Calculated properties

compound; space group; functional; computed band gap [eV]; observed
monoclinic NaCrVSe4; Pm; HSE06; 0.6; -
triclinic ZnInCl3; P1; HSE06; 3.9; -
monoclinic CsKHfSe3; C2/c; r2SCAN+rVV10; 2.1; -
monoclinic CsLiPbBr4; P21/m; HSE06; 4.4; -
rhombohedral SrLaPS; R3m; HSE06; 1.5; -
Na3AgF7; Cm; HSE06; 1.2; -
orthorhombic Rb2Ag2GeSe4; Fddd; HSE06; 2.2; Rb2Ag2GeSe4 (orthorhombic): band gap = 1.83 eV
rhombohedral CrZr3S8; R-3m; HSE06; 0.0; -
Ba2UTe4; Pbam; r2SCAN+rVV10; 0.4; -
trigonal NaCaScBr6; P-31c; HSE06; 4.5; -
GdMnFeGe2; I-4m2; HSE06; 0.0; -
monoclinic K2CuTe2; C2/m; r2SCAN+rVV10; 0.0; -
orthorhombic KNaP3; Fmmm; r2SCAN; 0.7; -
monoclinic LuMnF7; P21/m; HSE06; 4.7; -
rhombohedral Ca2PuN2; R-3m; HSE06; 0.0; -
CsKS; Pnma; HSE06; 3.6; -